First-principles data

a Ge dangling bond (backed by two Ge and one O) with added SH near the interface of Al2O3 on Ge(001), 0.8 Å into the Ge from interface 1, the upper (001) face of Ge against Al2O3 by HSE (remark: one site in one model; the site was built around H, so may be tight; a lower structure may be missing; not checked against measurements) -> binding energy (positive if bound) relative to a free SH radical (charge 0 before and after) 2.42 eV, binding energy (positive if bound) relative to a free SH radical (Fermi level at the VBM of Ge) 2.42 eV, binding energy (positive if bound) relative to a free SH radical (Fermi level at mid-gap of Ge) 2.18 eV, binding energy (positive if bound) relative to a free SH radical (Fermi level at the CBM of Ge) 1.85 eV